Computed values

Compound & Symmetry & System & Method & Remark & Result \\
\hline
gas-phase reaction MoOCl4 + SiH(OSiH3)3 → MoH(O)Cl3 + SiCl(OSiH3)3 & - & second reactant: a molecular model of a hydride; surface modeled: silica & PW6B95-D3(BJ)//ωB97X-D3(BJ) & not checked against measurements; part of the path wasn't followed, so the barrier may be higher & enthalpy of the singlet transition state relative to the separated reactants at 298 K 45.4 kJ/mol \\
gaseous CrBr2 & - & name: chromium dibromide & ωB97M-V//ωB97X-D3(BJ) & - & ΔE for anion relaxation from the neutral equilibrium structure -0.34 eV \\
copper & Fm-3m & cleavage fracture on a (111) plane decorated with Re_Cu substitutional defects, Re areal density 4.52 nm⁻², i.e. 1 per 4 in-plane primitive cells, uncharged cell, interlayer spacing 2.06 Å at the cut & RPBE on rescaled r2SCAN geometries & the same calculation in r2SCAN missed its lab check; may be of another magnetic state & change in relaxed cleavage energy per rhenium atom (energy of segregation from the crystal to the cleaved surface, negative means embrittlement) 0.58 eV; relative change in relaxed W_sep vs. the pure crystal 17.9 % \\
β-Si3N4 (0001) facet functionalized with NH2 at 6.0/nm² and NH at 6.0/nm² & - & Cl atom (in ClH2Si; bonded to Si) of the adsorbed product of the step N-H* + SiH2Cl2 → N-SiH2Cl* + HCl, adsorbate coverage of 0.67 per nm² & r2SCAN+rVV10 & the product may have lower forms & d(Cl–Si) 2.09 Å; height above the topmost non-hydrogen atom of the adsorbate-free surface 2.4 Å \\
AlIr & Pm-3m & oxygen interstitial & RPBE + defect scattering theory & not checked against measurements; spin-orbit coupling would change it & residual resistivity per atomic percent in the dilute limit 25.5 μΩ cm per at.% \\
nitrogen substituting for oxygen in amorphous InGaZnO4 & - & O site, original bond lengths Ga–O 1.86 Å, In–O 2.17 Å, Zn–O 2.18 and 2.19 Å, EF at the CBM, referenced to ½N2 and ½O2 & r²SCAN & a learned potential made the glass; not checked against measurements, and a related check on crystals missed; one site in one model & energy of formation for charge state +1 4.70 eV; energy of formation for charge state -1 4.01 eV \\
added La atom in a-SiCN:H (H content 39 at.%) & - & q = +2, EF = Eg/2 above the VBM, average of the lowest-energy sites of all cells & HSE06 on r2SCAN geometries & not checked against measurements; the glass is a bond-switching model; the glass settled further in some cells & solution energy (atomic La reference) -2.82 eV \\
amorphous oxide of Ga and Zn in the atomic ratio 1:1 & - & O atom (bonded to 2 Ga and 1 Zn; to 2 Ga without the defect; 2.29 Å from the defect) at an O vacancy holding one H (charge +1; as H on metal; the missing O was bonded to 1 Ga and 3 Zn; nearest metals Zn at 1.7 Å, Zn at 1.8 Å, Zn at 2.6 Å, Ga at 3.2 Å and Ga at 3.2 Å) & r²SCAN & not checked against measurements; a learned potential made the glass; includes a lasting rearrangement of the glass; without the cell's charged background, about 0.2 eV higher per unit of positive charge; with the core hole its sign may differ & O 1s XPS binding energy shift (initial-state approximation) referenced to the mean of all O sites in the defect-free film 0.10 eV; initial-state O 1s core-level binding energy shift relative to the same atom in the defect-free structure 0.65 eV \\
SnO2 (P42/mnm) doped on the Sn site at an atomic ratio As/(As+Sn) of 4.17% (1.1×10²¹ cm⁻³) & - & periodically repeated neutral dopants, lattice constants fixed at the undoped r2SCAN values, no SOC & TASK on r2SCAN geometries & the same calculation in HSE06 missed its lab check & computed bandgap shift of the undoped host with the same number of added electrons and a uniform compensating background -0.021 eV; increase in the optical gap ΔEg,opt (undoped host, equal electron density in jellium) 1.390 eV; conductivity effective mass of the undoped host with an equal electron concentration in jellium 0.412 m₀; Drude plasma frequency of the pristine host with the same electron concentration and a uniform compensating background 1.96 eV \\
rupture of the Si–Ge bond of Si(GeH3)(OH)2-GeH3 (a molecular model of SiGe) in water on attack by HO2⁻ (whose O–O linkage stays intact) & - & microsolvated by 3 extra waters, 1 mol/L etchant, associative route & r2SCAN-D4/SMD//B3LYP-D4 & this method missed its lab check & Gibbs free energy of the reactant complex relative to the separated reactants at 25 °C -24.7 kJ/mol; ΔG_TS1 relative to the sum of the isolated reactants (Si–O bond making, T = 25 °C) 14.6 kJ/mol; ΔG(INT1, adduct) at 25 °C relative to separated reactants -17.3 kJ/mol; relative free energy of TS2 at 25 °C (Si-Ge cleavage, separated reactants taken as zero) -5.9 kJ/mol; ΔG(IM2) relative to isolated reactants (bond cleaved, new group on central atom, T = 25 °C) -26.4 kJ/mol; ΔG(TS3, H transfer) vs. separated reactants at 25 °C -21.3 kJ/mol \\
gaseous Ti(C5Me5)(OMe)3 & - & name: trimethoxo(pentamethylcyclopentadienyl)titanium & PBE0-D3(BJ)//ωB97X-D3(BJ) & not checked against measurements & vertical ionization energy 7.58 eV; adiabatic ionization energy 6.91 eV; adiabatic electron affinity 0.39 eV; negative-ion vertical detachment energy 0.90 eV \\
In(CH3)3 + SiCl4 → In(CH3)2Cl + SiCl3CH3 (gas-phase ligand exchange) & - & - & transition-state theory with Eckart tunneling on r2SCAN-D4//ωB97X-D3(BJ) & not checked against measurements & log10 k at 100 °C (high-pressure limit, k in cm³ molecule⁻¹ s⁻¹) -28.8; log10 k at 200 °C (high-pressure limit, k in cm³ molecule⁻¹ s⁻¹) -26.0; log10 k at 300 °C (high-pressure limit, k in cm³ molecule⁻¹ s⁻¹) -24.1; log10 k at 400 °C (high-pressure limit, k in cm³ molecule⁻¹ s⁻¹) -22.8 \\